## ZrGeO4 (space group I41/a), +4.5% biaxial strain in the (001) plane
HSE06+BSE results
refractive index at λ = 589 nm from the Bethe–Salpeter equation: 2.238

## monoclinic Zr3GaSc2N6 (space group C2/m, monoclinic)
rSCAN results
remark: doubtful: it includes the strain energy of another functional's geometry
formation energy from the elements: -1.73 eV per atom

## monoclinic Zr3Te4Se2 (space group Cm, monoclinic)
rVV10 results
formation energy from the elements: -0.99 eV per atom

## orthorhombic InFe (space group Cmmm, orthorhombic)
SOGGA11 results
DOS near EF (about ±0.4 eV): 0.866 states/eV per atom
spin polarization ratio near the Fermi energy: -45.76 %
largest atomic spin magnetic moment: 2.102 Bohr magnetons

## rhombohedral ZnLaPO (space group R-3m, rhombohedral)
LDA results
average volume per atom: 17.5 Å³ per atom

## monoclinic Hg3PbSe2Te2 (space group Cm, monoclinic)
AM05 results
remark: doubtful: it includes the strain energy of another functional's geometry
formation energy from the elements: -0.21 eV per atom

## tetragonal InTiSc2N (space group P4/mmm, tetragonal)
PET-OMat-S (machine-learned potential) results
average volume per atom: 16.9 Å³ per atom

## η-Mn3N2 (space group I4/mmm), +1.5% biaxial strain in the (001) plane
HSE06 results
average volume per atom: 11.6 Å³ per atom

## rhombohedral ZnCuNiLu (space group R3m, rhombohedral)
r2SCAN+rVV10 results
product of resistivity and electron mean free path in the ab plane: 7.662 10⁻¹⁶ Ω m²
ρλ product along [001]: 15.81 10⁻¹⁶ Ω m²

## rhombohedral Al2In3PAs4 (space group R3m, rhombohedral)
PBEsol results
directional harmonic mean hole mass ⟨1/mh*⟩⁻¹: 0.100 m0

## monoclinic BiCu3Te4 (space group C2/m, monoclinic)
PBEsol results
average volume per atom: 23.8 Å³ per atom

## tetragonal Si2CGe (space group P-4m2, tetragonal), at 10 GPa
PBEsol results
product of resistivity and electron mean free path in the ab plane: 14.79 10⁻¹⁶ Ω m²
ρλ product along [001]: 42.73 10⁻¹⁶ Ω m²